Simulation summary

Compound, Symmetry, Method, Result, measured
AlZr₃N, Cmcm, "r2SCAN, quasi-harmonic to first order", "direction-averaged linear expansion coefficient αL(300 K) computed with the r2SCAN functional 6.6 ×10⁻⁶ K⁻¹; mean linear CTE (300–1000 K, r2SCAN) 7.2 ×10⁻⁶ K⁻¹; r2SCAN Grüneisen parameter γ at 300 K 1.34; r2SCAN thermal pressure coefficient at 300 K 2.79 MPa/K", -
cubic barium metastannate, -, "r2SCAN, quasi-harmonic to first order", "direction-averaged linear expansion coefficient αL(300 K) computed with the r2SCAN functional 9.0 ×10⁻⁶ K⁻¹; mean linear CTE (300–1000 K, r2SCAN) 10.3 ×10⁻⁶ K⁻¹; r2SCAN Grüneisen parameter γ at 300 K 1.72; r2SCAN thermal pressure coefficient at 300 K 4.16 MPa/K", "linear thermal expansion coefficient = 9.3 10⁻⁶/K (cubic, ceramic, 300 to 1773 K, about 95% dense, dilatometry)"
ZnAg₂SiTe₄, I4̄, "r2SCAN, quasi-harmonic to first order", "direction-averaged linear expansion coefficient αL(300 K) computed with the r2SCAN functional 9.2 ×10⁻⁶ K⁻¹; mean linear CTE (300–1000 K, r2SCAN) 9.6 ×10⁻⁶ K⁻¹; r2SCAN Grüneisen parameter γ at 300 K 0.97; r2SCAN thermal pressure coefficient at 300 K 1.28 MPa/K; coefficient of thermal expansion αa in the a direction at 300 K calculated with r2SCAN 14.6 ×10⁻⁶ K⁻¹; r2SCAN lattice thermal expansion coefficient (1/b)(db/dT) at 300 K 14.6 ×10⁻⁶ K⁻¹", -
ZrAgIn2, P4/mmm, "r2SCAN, quasi-harmonic to first order", "direction-averaged linear expansion coefficient αL(300 K) computed with the r2SCAN functional 13.8 ×10⁻⁶ K⁻¹; mean linear CTE (300–1000 K, r2SCAN) 14.2 ×10⁻⁶ K⁻¹; r2SCAN Grüneisen parameter γ at 300 K 2.01; r2SCAN thermal pressure coefficient at 300 K 3.92 MPa/K", -
Pt₄LaB, P6/mmm, "r2SCAN, quasi-harmonic to first order", "direction-averaged linear expansion coefficient αL(300 K) computed with the r2SCAN functional 9.7 ×10⁻⁶ K⁻¹; mean linear CTE (300–1000 K, r2SCAN) 10.2 ×10⁻⁶ K⁻¹; r2SCAN Grüneisen parameter γ at 300 K 2.37; r2SCAN thermal pressure coefficient at 300 K 5.46 MPa/K", -